| formula | symmetry | case | method | remark | result |
|---|---|---|---|---|---|
| ThPt$_{4}$Ge$_{12}$ | Im$\bar{3}$ | - | PBEsol | - | N(E) within ~0.4 eV of E$_{F}$ 0.445 states/eV per atom |
| RuCoRh | Pmm2 | - | PBEsol | - | N(E) within ~0.4 eV of E$_{F}$ 1.330 states/eV per atom; spin polarization around the Fermi energy -9.37 %; highest spin moment of any atom 1.308 μ_B |
| ordered Sn$_{0.5}$Si$_{2}$Ge$_{1.5}$C | Cm | Al replacing Si (next to 2 C), sublattice concentration 1/12 | optB88-vdW | - | N(E) within ~0.4 eV of E$_{F}$ 0.117 states/eV per atom |
| NbIr$_{4}$Al$_{5}$ | P4/mmm | - | r²SCAN | - | N(E) within ~0.4 eV of E$_{F}$ 0.261 states/eV per atom |
| SrNbIr$_{2}$Al | I$\bar{4}$m2 | neutral Ir interstitial, 25 atoms/cell | r²SCAN | - | N(E) within ~0.4 eV of E$_{F}$ 0.623 states/eV per atom |
| MnFeSn$_{4}$ | I422 | Re replacing Mn, sublattice concentration 1/4 | r²SCAN+rVV10 | - | N(E) within ~0.4 eV of E$_{F}$ 0.469 states/eV per atom; spin polarization around the Fermi energy -17.70 %; net μ$_{spin}$ per cell 17.6 μ_B; highest spin moment of any atom 3.470 μ_B |
| ZrCu$_{6}$Ga$_{6}$ | C2/m | neutral Ga-site vacancy (site 3 of 3), 26 atoms/cell | HSE06 | - | N(E) within ~0.4 eV of E$_{F}$ 0.243 states/eV per atom |
| CuAl2-type Fe$_{2}$B | - | As replacing Fe, sublattice concentration 1/16 | HSE06 | doubtful: the cell isn't fully relaxed | N(E) within ~0.4 eV of E$_{F}$ 0.275 states/eV per atom; spin polarization around the Fermi energy -31.42 %; net μ$_{spin}$ per cell 40.87 μ_B; highest spin moment of any atom 3.075 μ_B |
| Pd$_{4}$NiCu$_{3}$ | P4/mmm | - | r²SCAN+rVV10 | - | N(E) within ~0.4 eV of E$_{F}$ 0.672 states/eV per atom; spin polarization around the Fermi energy -42.93 %; highest spin moment of any atom 1.121 μ_B |
| Ga4Al4N7As | Cm | neutral Ga vacancy (site 1 of 4), 32-atom cell | HSE06 | doubtful: a missing or small moment may come from starting with too little spin, or none | N(E) within ~0.4 eV of E$_{F}$ 0.137 states/eV per atom |
| ordered TiPtCuIn$_{0.5}$Al$_{0.5}$ | P$\bar{4}$m2 | - | HSE06 | - | N(E) within ~0.4 eV of E$_{F}$ 0.280 states/eV per atom |
| Y$_{8}$Sb$_{3}$Te$_{4}$S | R$\bar{3}$m | Sn replacing Sb, sublattice concentration 1/6 | PBEsol | - | N(E) within ~0.4 eV of E$_{F}$ 0.403 states/eV per atom |